According to DFT-PBEsol, a substitutional boron impurity at the gallium site in α-gallium sesquioxide in R-3c, No. 167 (q = +4, B displaced from the lattice site after relaxation) has a distance from B to O (the 6th nearest O among the neighbors of B and of its starting site) of 2.50 Å.